{"compound": "HfTiV₂O₈", "space_group": "P2, no. 3", "method": "rVV10", "net moment [μB per atom]": 0.2}